Calculated properties

## Ba2NiPdN (P4/mmm)
r2SCAN results
average partial charge on barium by Bader partitioning: 1.23 e
average partial charge on nickel by Bader partitioning: 0.12 e
average partial charge on palladium by Bader partitioning: -1.17 e
average partial charge on nitrogen by Bader partitioning: -1.40 e

## SrPd4In8 (I4/mmm)
r2SCAN results
average partial charge on strontium by Bader partitioning: 1.34 e
average partial charge on palladium by Bader partitioning: -0.68 e
average partial charge on indium by Bader partitioning: 0.17 e

## TeO2 (C2)
r2SCAN results
average partial charge on tellurium by Bader partitioning: 2.41 e
average partial charge on oxygen by Bader partitioning: -1.20 e

## Ca2AuZn7 (P-4m2)
r2SCAN results
average partial charge on calcium by Bader partitioning: 1.41 e
average partial charge on gold by Bader partitioning: -1.01 e
average partial charge on zinc by Bader partitioning: -0.26 e

## MgCoSn4 (P4/mmm)
r2SCAN results
average partial charge on magnesium by Bader partitioning: 1.50 e
average partial charge on cobalt by Bader partitioning: -0.45 e
average partial charge on tin by Bader partitioning: -0.26 e

## K2ThSnTe4 (P2/m)
r²SCAN+rVV10 results
average partial charge on potassium by Bader partitioning: 0.79 e
average partial charge on thorium by Bader partitioning: 2.05 e
average partial charge on tin by Bader partitioning: 0.78 e
average partial charge on tellurium by Bader partitioning: -1.10 e

## Rb3AuPb4 (Pmmn)
r2SCAN results
average partial charge on rubidium by Bader partitioning: 0.75 e
average partial charge on gold by Bader partitioning: -0.78 e
average partial charge on lead by Bader partitioning: -0.37 e

## Ta2VMn3 (P63/mmc)
r2SCAN results
average partial charge on tantalum by Bader partitioning: 0.57 e
average partial charge on vanadium by Bader partitioning: 0.47 e
average partial charge on manganese by Bader partitioning: -0.53 e

## ScAg8Zn4 (I4/mmm)
r2SCAN results
average partial charge on scandium by Bader partitioning: 1.62 e
average partial charge on silver by Bader partitioning: -0.29 e
average partial charge on zinc by Bader partitioning: 0.17 e

## rhenium trioxide fluoride (P2/c)
r²SCAN+rVV10 results
average partial charge on rhenium by Bader partitioning: 3.06 e
average partial charge on oxygen by Bader partitioning: -0.78 e
average partial charge on fluorine by Bader partitioning: -0.71 e

## YNiAs (P-6m2)
r2SCAN results
average partial charge on yttrium by Bader partitioning: 1.77 e
average partial charge on nickel by Bader partitioning: -0.59 e
average partial charge on arsenic by Bader partitioning: -1.18 e

## Fe5Ni (P4/mmm)
r2SCAN results
average partial charge on iron by Bader partitioning: 0.07 e
average partial charge on nickel by Bader partitioning: -0.33 e